Within r²SCAN, the (011) surface of SrCrO4 [P21/c] (ending in O over O and Sr) is found to have a vertical relaxation of surface oxygen (negative towards the centre of the slab) of -0.01 Å. A (001) slab of CaP4O11 [P21/c] (half a layer of O termination above half a layer of O and 2 O) was studied in r²SCAN, where its vertical relaxation of surface oxygen (negative towards the centre of the slab) equals 0.17 Å. Within r²SCAN, the (111) surface of Y2ScCrS6 [P21/c] (ending in S over 3 S) is found to have a vertical relaxation of surface sulfur (negative towards the centre of the slab) of 0.05 Å. A (110) slab of ordered MgTe0.5Se0.5 [I-42d] (Mg termination above TeSe) was studied in r2SCAN+rVV10, where its vertical relaxation of surface magnesium (negative towards the centre of the slab) equals -0.50 Å. A (001) slab of Au2AgCuMg2Sc2 [P-4m2] (half a layer of AgAu termination above ScMg) was studied in r²SCAN, where its vertical relaxation of surface silver (negative towards the centre of the slab) equals 0.06 Å and its vertical relaxation of surface gold (negative towards the centre of the slab) equals -0.20 Å. A (010) slab of TaRhSr4O8 [Cmmm] (2 O termination above 2 Sr) was studied in r²SCAN, where its vertical relaxation of surface oxygen (negative towards the centre of the slab) equals 0.00 Å. Within r2SCAN+rVV10, a (101) slab of Ba4P2O [I4/mmm] (half a layer of BaO termination above Ba) is found to have a vertical relaxation of surface barium (negative towards the centre of the slab) of -0.05 Å and a vertical relaxation of surface oxygen (negative towards the centre of the slab) of -0.14 Å. A (001) slab of Sc4PSe2S [P2/m] (half a layer of Se termination above 2 Sc) was studied in r²SCAN, where its vertical relaxation of surface selenium (negative towards the centre of the slab) equals -0.04 Å. A (11-20) slab of K3CO3F [R-3c] (2 K termination above O) was studied in r²SCAN, where its vertical relaxation of surface potassium (negative towards the centre of the slab) equals -0.21 Å. Within r²SCAN, a (100) slab of Al3Y5C4 [P4/mbm] (Y termination above Al) is found to have a vertical relaxation of surface yttrium (negative towards the centre of the slab) of -0.17 Å. A (110) slab of GaInZnSe4 [I-4] (half a layer of InSe2 termination above Se) was studied in r2SCAN+rVV10, where its vertical relaxation of surface selenium (negative towards the centre of the slab) equals -0.02 Å and its vertical relaxation of surface indium (negative towards the centre of the slab) equals 0.88 Å. Within r2SCAN+rVV10, a (100) slab of ordered Mg0.125Cd0.875Te [F-43m] (half a layer of Cd termination above 4 Te) is found to have a vertical relaxation of surface cadmium (negative towards the centre of the slab) of -1.51 Å. A (11-20) slab of Sr6ScGaB6O18 [R-3] (SrO termination above Sr) was studied in r²SCAN, where its vertical relaxation of surface strontium (negative towards the centre of the slab) equals -0.21 Å and its vertical relaxation of surface oxygen (negative towards the centre of the slab) equals 0.01 Å. The (010) surface of TiNb5C5 [C2/m] (ending in TiNb5C5 over TiNb5C5) was studied in r²SCAN, where its vertical relaxation of surface titanium (negative towards the centre of the slab) equals -0.15 Å and its vertical relaxation of surface niobium (negative towards the centre of the slab) equals -0.13 Å. Within r²SCAN, a (310) slab of Cu2Sr2S3 [C2/m] (Cu termination above Sr) is found to have a vertical relaxation of surface copper (negative towards the centre of the slab) of -2.26 Å. Within r²SCAN, a (011) slab of SbO2 [Pnna] (0.5 O (out of 2 O) termination above half a layer of Sb, 1.5 O (out of 2 O) and Sb) is found to have a vertical relaxation of surface oxygen (negative towards the centre of the slab) of 0.69 Å. Within r²SCAN, a (103) slab of Ni2La3P2N3 [I4/mmm] (half a layer of La termination above La and Ni) is found to have a vertical relaxation of surface lanthanum (negative towards the centre of the slab) of -0.26 Å. Within r²SCAN, a (10-1) slab of Ga2SrO4 [P21/c] (half a layer of Sr termination above 2 O) is found to have a vertical relaxation of surface strontium (negative towards the centre of the slab) of -0.29 Å. Within r²SCAN, the (110) surface of Sr2Rh [Fm-3m] (ending in half a plane of Sr2Rh over Sr2Rh) is found to have a vertical relaxation of surface rhodium (negative towards the centre of the slab) of -0.40 Å and a vertical relaxation of surface strontium (negative towards the centre of the slab) of -0.18 Å. A (001) slab of Sr2GeO4 [Fddd] (2 O termination above Sr2Ge) was studied in r²SCAN, where its vertical relaxation of surface oxygen (negative towards the centre of the slab) equals -0.14 Å. Within r2SCAN+U, the (100) surface of Nb9MoO25 [C2] (ending in half a plane of O over NbO) is found to have a vertical relaxation of surface oxygen (negative towards the centre of the slab) of -0.27 Å. Within r²SCAN, a (110) slab of chalcopyrite SnZnN2 [I-42d] (SnZnN2 termination above SnZnN2) is found to have a vertical relaxation of surface tin (negative towards the centre of the slab) of -0.17 Å and a vertical relaxation of surface zinc (negative towards the centre of the slab) of -0.23 Å. The (100) surface of V4MoFe [P4/mmm] (ending in half a plane of V2Mo over V2Fe) was studied in r²SCAN, where its vertical relaxation of surface vanadium (negative towards the centre of the slab) equals -0.14 Å and its vertical relaxation of surface molybdenum (negative towards the centre of the slab) equals -0.08 Å. A (10-10) slab of NiMn3Nb2 [P63/mmc] (Mn termination above 2 Nb) was studied in r²SCAN, where its vertical relaxation of surface manganese (negative towards the centre of the slab) equals 0.15 Å. Within r²SCAN, a (10-1) slab of NbInCa2O6 [P21/c] (O termination above O, O and Ca) is found to have a vertical relaxation of surface oxygen (negative towards the centre of the slab) of -0.24 Å. The (101) surface of RbPrTe4 [P4/nbm] (ending in Te over Te and RbPr) was studied in r2SCAN+rVV10, where its vertical relaxation of surface tellurium (negative towards the centre of the slab) equals -0.24 Å. Within r²SCAN, the (100) surface of Fe3B2 [P4/mbm] (ending in half a plane of Fe over B) is found to have a vertical relaxation of surface iron (negative towards the centre of the slab) of -0.04 Å. Within r²SCAN, the (0001) surface of Sc4PdAgZn2 [R-3m] (ending in half a plane of Ag over Sc) is found to have a vertical relaxation of surface silver (negative towards the centre of the slab) of -0.37 Å. Within r²SCAN, the (20-1) surface of Y3CoSi3 [C2/m] (ending in Y over Y and YSi) is found to have a vertical relaxation of surface yttrium (negative towards the centre of the slab) of -0.16 Å. Within r²SCAN, a (001) slab of AlMg2CuSe4 [I-42m] (half a layer of Mg termination above 2 Se) is found to have a vertical relaxation of surface magnesium (negative towards the centre of the slab) of -2.13 Å. Within r²SCAN, a (311) slab of C15 Rh2Gd (half a layer of Rh termination above Gd) is found to have a vertical relaxation of surface rhodium (negative towards the centre of the slab) of -0.29 Å. A (010) slab of Au2PtRhBa8 [P2/m] (half a layer of Ba2Rh termination above Ba2Au) was studied in r²SCAN, where its vertical relaxation of surface barium (negative towards the centre of the slab) equals -0.10 Å and its vertical relaxation of surface rhodium (negative towards the centre of the slab) equals -0.83 Å.